Calculated properties

| formula | symmetry | method | remark | ΔH$_{mix}$ relative to SrCa$_2$Te$_3$ (P$\bar{3}$m1) and SrCa$_2$Se$_3$ (P$\bar{3}$m1) [meV per atom] |
|---|---|---|---|---|
| Ca$_2$SrTe$_2$Se | C2/m, No. 12 | optB88-vdW | doubtful: it includes the strain energy of another functional's geometry | 20.07 |